formula, symmetry, theory, energy of formation [eV per atom]
VTaCsO5, C2/m, r2SCAN meta-GGA, -2.8